The Ca_K defect in orthorhombic LaKF4 (Pmn21) (on 1 of 4 sublattice sites) was studied in SevenNet-l3i5 (machine-learned potential), where its ΔE_sub equals -0.5 eV.
The B_C defect in cubic SnSi3C4 (P-43m) (on 1 of 16 sublattice sites) was studied in TPSS (remark: doubtful: it includes the strain energy of another functional's geometry), where its ΔE_sub equals 1.6 eV.
Within PET-OMAD-S (machine-learned potential), the Sr_Ba defect in tetragonal Fe2BaPAs (I4mm) (on 1 of 5 sublattice sites) is found to have a ΔE_sub of 0.1 eV.
Within PBEsol, Sn substituting for In (site 1 of 2) in InSc2N3 (Amm2) (1 in 4) is found to have a ΔE_sub of 0.7 eV.
The Hf_W defect (site 2 of 2) in trigonal MoWN2 (P3m1) (on 1 of 8 sublattice sites) was studied in AM05 (remark: doubtful: it includes the strain energy of another functional's geometry), where its ΔE_sub equals -2.4 eV.
Within PBEsol, Mn substituting for Co in CoAl3 (P4/mmm) (1 in 8) is found to have a ΔE_sub of 0.9 eV.
The Sn_Ge defect (site 2 of 6) in trigonal SiGe (P3m1) (on 1 of 18 sublattice sites) was studied in LAK (remark: doubtful: it includes the strain energy of another functional's geometry), where its ΔE_sub equals 0.6 eV.
Pt substituting for Ni (16-fold site) in HfNi5 (F-43m) (1 in 20) was studied in PET-OMat-S (machine-learned potential), where its ΔE_sub equals -1.0 eV.
The Bi_Si defect in rhombohedral Co4SiGe3 (R3) (on 1 of 4 sublattice sites) was studied in PW91 (remark: doubtful: it includes the strain energy of another functional's geometry), where its ΔE_sub equals 3.0 eV.
Within PBEsol+D3, the Mg_Ga defect in cubic In3GaN4 (P-43m) (on 1 of 4 sublattice sites) (remark: doubtful: it includes the strain energy of another functional's geometry) is found to have a ΔE_sub of 0.5 eV.
The Ge_As defect (site 4 of 5) in rhombohedral Al7P2As5 (R3m) (on 1 of 15 sublattice sites) was studied in PBE, where its ΔE_sub equals 1.9 eV.
Within r²SCAN+rVV10, the Sn_W defect in hexagonal WSeTe (P63mc) (-1.5% biaxial strain in the (0001) plane, 1/8 doping) (remark: doubtful: it includes the strain energy of another functional's geometry) is found to have a ΔE_sub of 3.8 eV.
The Ga_Si defect (11-fold site) in triclinic Al2Fe3Si3 (P-1) (on 1 of 12 sublattice sites) was studied in PET-OMat-S (machine-learned potential), where its ΔE_sub equals 0.8 eV.
Within LDA, the Ag_Na defect in hexagonal Mo3NaS3 (P63/m) (on 1 of 4 sublattice sites) (remark: doubtful: it includes the strain energy of another functional's geometry) is found to have a ΔE_sub of 2.7 eV.
Within PBE, the Al_Si defect (site 4 of 13) in triclinic Ge3Si13 (P1) (on 1 of 26 sublattice sites) (remark: doubtful: it includes the strain energy of another functional's geometry) is found to have a ΔE_sub of 0.7 eV.
Within r²SCAN+D3(BJ), the W_Nb defect in trigonal NbHf5C6 (P-3m1) (on 1 of 4 sublattice sites) is found to have a ΔE_sub of 1.6 eV.
The Ga_Ti defect in rutile TiO2 (on 1 of 8 sublattice sites) was studied in PBE (remark: doubtful: it includes the strain energy of another functional's geometry), where its ΔE_sub equals 5.6 eV.
Within LDA, the C_N defect (site 4 of 4) in alpha-Si3N4 (on 1 of 16 sublattice sites) (remark: doubtful) is found to have a ΔE_sub of 4.7 eV.
A vanadium-on-Ta substitution in orthorhombic IrTaO4 (Pmn21) (on 1 of 4 sublattice sites) was studied in PBEsol (remark: doubtful), where its ΔE_sub equals 0.4 eV.
The Nb_Sn defect (site 2 of 3) in trigonal Sn3S2Se4 (P3m1) (on 1 of 12 sublattice sites) was studied in r2SCAN (remark: doubtful: it includes the strain energy of another functional's geometry), where its ΔE_sub equals -1.5 eV.
Within PBE, the Zn_Sn defect in tetragonal SnGa (I-4m2) (on 1 of 16 sublattice sites) is found to have a ΔE_sub of 0.4 eV.
Within PBE, the Bi_Ge defect in simple cubic Ge (on 1 of 32 sublattice sites) is found to have a ΔE_sub of 0.5 eV.
Within vdW-DF-cx, the W_Zr defect in orthorhombic ZrTe5 (Cmcm) (on 1 of 6 sublattice sites) (remark: doubtful: it includes the strain energy of another functional's geometry) is found to have a ΔE_sub of 4.1 eV.
The Zr_Ti defect (site 3 of 3) in trigonal Al2Ta3Ti3C4 (P3m1) (on 1 of 12 sublattice sites) was studied in PBEsol, where its ΔE_sub equals 0.3 eV.